TiRuSi in Pnma by r2SCAN -> calculated density 6.79 g/cm3, formation energy with respect to competing phases 55 meV/atom, cohesive energy (E_coh) 6.09 eV atom⁻¹, total DOS at the Fermi energy 0.22 per eV per atom
Ta2AlC MAX phase by r2SCAN -> calculated density 11.67 g/cm3, formation energy with respect to competing phases 5 meV/atom, cohesive energy (E_coh) 7.37 eV atom⁻¹, total DOS at the Fermi energy 0.31 per eV per atom; vs measured: density = 11.82 g/cm³ (theoretical density from lattice parameters)
Sc3Zr5Ti in P-62m by r2SCAN -> calculated density 5.24 g/cm3, formation energy with respect to competing phases 39 meV/atom, cohesive energy (E_coh) 4.99 eV atom⁻¹, total DOS at the Fermi energy 1.00 per eV per atom
Ba2NbVO6 in I4/mmm by r2SCAN+U -> calculated density 6.43 g/cm3, formation energy with respect to competing phases -8 meV/atom
Ni3Mo5Si6N12F12 in Pm by r2SCAN+rVV10 -> calculated density 4.84 g/cm3, formation energy with respect to competing phases 138 meV/atom, cohesive energy (E_coh) 5.41 eV atom⁻¹
SrCdO2 in Fd-3m by r2SCAN -> calculated density 6.48 g/cm3, formation energy with respect to competing phases 29 meV/atom, cohesive energy (E_coh) 4.22 eV atom⁻¹
H3PO2 in C2 by r2SCAN+rVV10 -> calculated density 1.62 g/cm3, formation energy with respect to competing phases 72 meV/atom, cohesive energy (E_coh) 3.74 eV atom⁻¹; vs measured: H3PO2 (phase not stated): density = 1.493 g/cm³ (292 K)
Hf4Ti2RhIr5Bi2Sb4 in P-4m2 by r2SCAN -> calculated density 12.39 g/cm3, formation energy with respect to competing phases 29 meV/atom, cohesive energy (E_coh) 5.92 eV atom⁻¹
TiC2 in C2/c by r2SCAN -> calculated density 3.98 g/cm3, formation energy with respect to competing phases 689 meV/atom, cohesive energy (E_coh) 6.60 eV atom⁻¹, total DOS at the Fermi energy 0.40 per eV per atom
TaVTc2 in Fm-3m by r2SCAN -> calculated density 11.98 g/cm3, formation energy with respect to competing phases 49 meV/atom, cohesive energy (E_coh) 6.75 eV atom⁻¹, total DOS at the Fermi energy 0.31 per eV per atom
Pt3B2 in R-3c by r2SCAN -> calculated density 16.41 g/cm3, formation energy with respect to competing phases 10 meV/atom, cohesive energy (E_coh) 6.13 eV atom⁻¹, total DOS at the Fermi energy 0.13 per eV per atom
Heusler Co2MnSi by r2SCAN -> calculated density 7.67 g/cm3, formation energy with respect to competing phases -123 meV/atom, cohesive energy (E_coh) 4.81 eV atom⁻¹, total DOS at the Fermi energy 0.28 per eV per atom
Cs5SiAs3 in P-62m by r2SCAN -> calculated density 3.56 g/cm3, formation energy with respect to competing phases 92 meV/atom, cohesive energy (E_coh) 2.35 eV atom⁻¹, total DOS at the Fermi energy 0.08 per eV per atom
CaAg2Si2 in Pmma by r2SCAN -> calculated density 5.42 g/cm3, formation energy with respect to competing phases 62 meV/atom, cohesive energy (E_coh) 3.68 eV atom⁻¹, total DOS at the Fermi energy 0.33 per eV per atom
Ag3Au3In in Cm by r2SCAN -> calculated density 13.60 g/cm3, formation energy with respect to competing phases 12 meV/atom, total DOS at the Fermi energy 0.25 per eV per atom
TiNbO3N in P2_1 by r2SCAN -> calculated density 5.12 g/cm3, formation energy with respect to competing phases 73 meV/atom, cohesive energy (E_coh) 6.66 eV atom⁻¹
Er3Ni2Sb3O14 in C2 by r2SCAN+U -> calculated density 7.64 g/cm3, formation energy with respect to competing phases 23 meV/atom
TiV2C3 in P-3m1 by PBEsol -> calculated density 5.66 g/cm3, formation energy with respect to competing phases 38 meV/atom, total DOS at the Fermi energy 0.45 per eV per atom
Cs2PbMgTe4 in Fddd by r2SCAN+rVV10 -> calculated density 4.74 g/cm3, formation energy with respect to competing phases 157 meV/atom, cohesive energy (E_coh) 2.86 eV atom⁻¹
Ta7W2ReSb2 in P-4m2 by r2SCAN+rVV10 -> calculated density 16.38 g/cm3, formation energy with respect to competing phases 127 meV/atom, cohesive energy (E_coh) 7.50 eV atom⁻¹, total DOS at the Fermi energy 0.56 per eV per atom
CaLaWO4F3 in Cc by PBEsol -> calculated density 5.97 g/cm3, formation energy with respect to competing phases 89 meV/atom
LiInSeS in P3m1 by r2SCAN -> calculated density 4.38 g/cm3, formation energy with respect to competing phases 77 meV/atom, cohesive energy (E_coh) 3.38 eV atom⁻¹
In6Sn5 in I4/mmm by PBEsol -> calculated density 7.47 g/cm3, formation energy with respect to competing phases 7 meV/atom, total DOS at the Fermi energy 0.50 per eV per atom
Mg14CdZnO16 in P4/mmm by r2SCAN -> calculated density 4.17 g/cm3, formation energy with respect to competing phases 37 meV/atom, cohesive energy (E_coh) 4.99 eV atom⁻¹